First-principles data

Within r2SCAN-D4/SMD//B3LYP-D4, the aqueous-phase attack of the NH2O⁻ ion that cleaves the Si–N bond of Si(NH2)2(OH)-NHSiH3 (a cluster representing silicon nitride) (plus 3 explicit H2O, etchant conc. 1 M, proceeding associatively) (remark: this method missed its lab check; in ωB97M-V/SMD it lies below a neighboring minimum, so is no barrier from that side) is found to have a free energy of the third transition state (Si-N bond breaking) with respect to the isolated reactants at 25 °C of 44.0 kJ/mol.